Simulation summary

## Na2GaAlO4 [P-3m1]
DFT (PBEsol) results
lowest q = 0 optical phonon frequency ν_opt (minus sign if imaginary): -152.0 cm^-1
average electronic part of the relative permittivity: 3.794
long-wavelength refractive index n∞ averaged over polarisation directions: 1.948

## RbScOSe [Pmm2]
HSEsol results
calculated lowest direct bandgap: 1.334 eV

## InSb [Pmmn]
DFT (r2SCAN) results
electronic density of states near the Fermi level (within about 0.2 eV): 0.585 states/eV per atom
mean Fermi speed: 8.044 10⁵ m/s

## BaHf2O6Sr [Fm-3m], +1.6% biaxial strain parallel to (110)
DFT (PBEsol) results
calculated electronic band gap: 3.40 eV

## ScV2N2I [P-6m2]
SCAN results
electronic density of states near the Fermi level (within about 0.2 eV): 0.690 states/eV per atom

## MnFe2CoNi8 [Pmm2], +1.2% uniaxial strain along [010]
PET-OMat-S (machine-learned potential) results
average volume per atom: 11.1 Å³/atom

## N4Nb3Ta [P-6m2]
PW91 results
remark: doubtful: it includes the strain energy of another functional's geometry
formation energy from the elements: -1.39 eV per atom

## WSiC2 [Pmn21], +1.5% biaxial strain in the (010) plane
DFT (PBEsol) results
average volume per atom: 11.7 Å³/atom